Computed values

Calculations on MnGaAl3 (Imma, orthorhombic) with r²SCAN yield a magnetization M of 0.00 μB per atom.

Calculations on RbBaSiO3(OH) (P21, monoclinic) with HSE06 yield a calculated band gap of 5.56 eV.

Calculations on YZnGa (P63/mmc, hexagonal) with r²SCAN yield an atomic volume of 20.1 Å³/atom.

With r²SCAN, we obtain for defect chalcopyrite ZnIn2Se4 a shear modulus of 19 GPa and a Young's modulus of 49 GPa.

Calculations on the (110) surface of LaCu3Ni4O12 (Im-3) with r²SCAN yield a surface energy of 1.31 J m⁻².

With r²SCAN, we obtain for SbSiTe3 (R-3) a formation energy of -0.15 eV per atom.

With r²SCAN+U, we obtain for Fe2TiO5 (Cmcm, orthorhombic) a bulk modulus B of 189 GPa.

With diffusion Monte Carlo on cohesion (with LDA's fixed nodes), we obtain for K3AlSb2 (Ibam) a DMC atomization energy per atom of 2.48 eV per atom.